Calculations on IrAlLaO6 [P-31c, trigonal] with r2SCAN meta-GGA yield a square root of the c-axis mean-square displacement (MSD) of La at 298 K of 0.067 Å, a 298 K rms displacement ⟨u_⊥c²⟩^(1/2) of lanthanum atoms of 0.093 Å, a square root of the c-axis mean-square displacement (MSD) of Al at 298 K of 0.080 Å, a 298 K rms displacement ⟨u_⊥c²⟩^(1/2) of aluminum atoms of 0.068 Å, a square root of the c-axis mean-square displacement (MSD) of Ir at 298 K of 0.069 Å and a 298 K rms displacement ⟨u_⊥c²⟩^(1/2) of iridium atoms of 0.058 Å.